Simulation summary

The Nb_Zr defect in Zr₃InC [Pm3̄m] (8.33% Nb doping) was studied in r2SCAN meta-GGA (remark: doubtful: the cells may differ in a second way, such as a distortion that only some of them made, so their differences needn't come from the stated change), where its mean distance from the doped site to its 2 nearest neighbours equals 2.234 Å.
The O_N defect in Ba₂IrGaN [P4/mmm] (12.5% O doping) was studied in r2SCAN meta-GGA, where its mean distance from the doped site to its 2 nearest neighbours equals 1.975 Å.
Br substituting for At in Fr2LiYAt6 [I4/mmm] (1 in 18) was studied in r2SCAN meta-GGA, where its mean distance from the doped site to its 2 nearest neighbours equals 2.689 Å and its change in volume per atom equals -1.148 %.
Within r2SCAN meta-GGA, the Se_Br defect in Cs₂CuBrCl₆ [I4/mmm] (1 in every 4 substituted) is found to have a mean distance from the doped site to its 2 nearest neighbours of 2.369 Å and a change in volume per atom of -3.477 %.
Within r2SCAN meta-GGA, the Cl_O defect in double perovskite strontium aluminum niobate (1 in every 24 substituted) is found to have a mean distance from the doped site to its 2 nearest neighbours of 2.263 Å and a change in volume per atom of 3.593 %.
The W_Hf defect (14-fold site) in Hf₄O [C2/c] (1 in every 24 substituted) was studied in r2SCAN meta-GGA (remark: doubtful), where its mean distance from the doped site to its 2 nearest neighbours equals 2.180 Å.
The S_O defect (4-fold site) in K₂Al₂O₃F₂ [C2/m] (1 in every 12 substituted) was studied in HSE06 hybrid DFT, where its mean distance from the doped site to its 2 nearest neighbours equals 2.228 Å and its change in volume per atom equals 6.571 %.
The Se_F defect (2-fold site) in Rb₂CrF₅ [P4/mmm] (1 in every 20 substituted) was studied in r2SCAN meta-GGA, where its mean distance from the doped site to its 2 nearest neighbours equals 2.411 Å and its change in volume per atom equals 11.24 %.
O substituting for F in LiScTl2F6 [Fm-3m] (1 in 18) was studied in HSE06 hybrid DFT, where its mean distance from the doped site to its 2 nearest neighbours equals 2.171 Å and its change in volume per atom equals 0.584 %.
The Te_Br defect in RbBrF₂ [P6₃/mmc] (1 in every 8 substituted) was studied in r2SCAN meta-GGA (remark: doubtful: two programs disagree under PBEsol), where its mean distance from the doped site to its 2 nearest neighbours equals 2.112 Å.
Within r2SCAN meta-GGA, the F_O defect in Zn₂BiSbO₆ [R3̄] (1 in every 18 substituted) (remark: doubtful: a control may not isolate what it is meant to, or may not be quite as described) is found to have a mean distance from the doped site to its 2 nearest neighbours of 2.245 Å.
The Pb_Na defect in ordered Cs₁.₅Na₁.₅As [R3̄m] (1 in every 12 substituted) was studied in r2SCAN meta-GGA (remark: doubtful: the cell's symmetry or starting geometry may have kept it from a lower structure), where its mean distance from the doped site to its 2 nearest neighbours equals 2.934 Å.
As substituting for Si (next to 2 C) in Si4C [I41/amd] (1 in 40) was studied in r2SCAN meta-GGA (remark: doubtful: a label or description may not fit the structure that was computed), where its mean distance from the doped site to its 2 nearest neighbours equals 2.363 Å.
Within r2SCAN meta-GGA, Se substituting for Br in Cs2PbGeBr6 [Fm-3m] (16.7% Se) is found to have a mean distance from the doped site to its 2 nearest neighbours of 2.673 Å and a change in volume per atom of -2.520 %.
Within HSE06 hybrid DFT, the Se_N defect (site 2 of 2) in orthorhombic magnesium silicon nitride [Pna2₁] (12.5% Se doping) (remark: doubtful: the result may have an error that comes from the set-up or the analysis) is found to have a mean distance from the doped site to its 2 nearest neighbours of 2.372 Å.
The Cl_Se defect (site 2 of 3) in ordered RbSbS₀.₅Se₁.₅ [P1] (1 in every 12 substituted) was studied in HSE06 hybrid DFT (remark: doubtful: a label or description may not fit the structure that was computed), where its mean distance from the doped site to its 2 nearest neighbours equals 3.193 Å.
Within r2SCAN meta-GGA, the Si_O defect in 2H-barium nickelate [P6₃/mmc] (1 in every 18 substituted) is found to have a mean distance from the doped site to its 2 nearest neighbours of 1.575 Å and a change in volume per atom of 5.161 %.
Within HSE06 hybrid DFT, Cl substituting for F in HfVF6 [Fm-3m] (16.7% Cl) is found to have a mean distance from the doped site to its 2 nearest neighbours of 2.472 Å and a change in volume per atom of 2.774 %.
The Se_Sn defect in Sn₆SiO₈ [F4̄3m] (8.33% Se doping) was studied in HSE06 hybrid DFT (remark: doubtful: the cell's symmetry or starting geometry may have kept it from a lower structure), where its mean distance from the doped site to its 2 nearest neighbours equals 1.797 Å and its change in volume per atom equals -1.071 %.
Within HSE06 hybrid DFT, the As_Mg defect in magnesium acetylide (MgC₂) [P4₂/mnm] (1 in every 16 substituted) (remark: doubtful: the cell's symmetry or starting geometry may have kept it from a lower structure) is found to have a mean distance from the doped site to its 2 nearest neighbours of 2.233 Å.
Within r2SCAN meta-GGA, the Hg_Ag defect (10-fold site) in SrAgO₂ [C2/m] (1 in every 6 substituted) (remark: doubtful) is found to have a mean distance from the doped site to its 2 nearest neighbours of 2.034 Å.
Within r2SCAN meta-GGA, the F_O defect in barium ruthenate (BaRuO₃) [P6₃mc] (8.33% F doping) is found to have a mean distance from the doped site to its 2 nearest neighbours of 2.170 Å.
Within r2SCAN meta-GGA, the Se_O defect in perovskite potassium tantalate (1 in every 24 substituted) is found to have a mean distance from the doped site to its 2 nearest neighbours of 2.475 Å and a change in volume per atom of 9.044 %.
Within HSE06 hybrid DFT, the I_Cl defect in cubic perovskite thallium manganese chloride (1 in every 18 substituted) is found to have a mean distance from the doped site to its 2 nearest neighbours of 2.788 Å and a change in volume per atom of 2.769 %.
The S_O defect (site 2 of 2) in BaSn₂O₃ [C2/c] (1 in every 18 substituted) was studied in r2SCAN meta-GGA, where its mean distance from the doped site to its 2 nearest neighbours equals 2.526 Å and its change in volume per atom equals 5.684 %.
The Ga_B defect (site 1 of 3) in NbW₂MoB₄ [Amm2] (1 in every 12 substituted) was studied in r2SCAN meta-GGA (remark: doubtful: two programs disagree under PBEsol), where its mean distance from the doped site to its 2 nearest neighbours equals 2.097 Å.
The I_Se defect (site 3 of 3) in Tl₂SiSe₃ [P1̄] (5.56% I doping) was studied in r2SCAN meta-GGA (remark: doubtful: the cells may differ in a second way, such as a distortion that only some of them made, so their differences needn't come from the stated change), where its mean distance from the doped site to its 2 nearest neighbours equals 2.870 Å.
Within r2SCAN meta-GGA, the S_O defect in double perovskite Ba₂MgMoO₆ (1 in every 24 substituted) is found to have a mean distance from the doped site to its 2 nearest neighbours of 2.313 Å and a change in volume per atom of 3.718 %.
Within r2SCAN meta-GGA, P substituting for O in Ba2ZrSnO6 [Fm-3m] (1 in 24) is found to have a mean distance from the doped site to its 2 nearest neighbours of 2.362 Å and a change in volume per atom of 3.824 %.
Within r2SCAN meta-GGA, Al substituting for Ga in BaMnGa3 [P4/mmm] (1 in 18) is found to have a mean distance from the doped site to its 2 nearest neighbours of 2.427 Å and a change in volume per atom of 0.057 %.
Within r2SCAN meta-GGA, the Fe_Pd defect in delafossite PdCoO₂ (1 in every 7 substituted) (remark: doubtful: the run may have ended in a false, metastable or unconverged electronic or spin state) is found to have a mean distance from the doped site to its 2 nearest neighbours of 1.932 Å and a change in volume per atom of -0.277 %.
Within r2SCAN meta-GGA, the Cl_F defect in LaInF₆ [Fm3̄m] (1 in every 24 substituted) is found to have a mean distance from the doped site to its 2 nearest neighbours of 2.672 Å.